Simulation summary

Task: estimate the DFT (r2SCAN) result for InGa<sub>2</sub>AlSbAs<sub>3</sub> [#38].
Answer: highest zone-centre vibration of the computed cell 323.6 cm⁻¹ and energy of mixing from InGa2AlSb4 and InGa2AlAs4 in the Amm2 structure 46.83 meV/atom